First-principles data

crystal & space group & system & functional & net spin on the atom (in its Voronoi cell) [electrons] \\
\hline
diamond cubic Si & Fd-3m & Au on Si's site next to N on Si's site, charge +1, spin 1/2, about C1 symmetry, nucleus: Si with 4 Si at 2.35 to 2.36 Å, 7.84 Å from the atom with the most spin & PBEsol on HSE06 geometries & 0.029 \\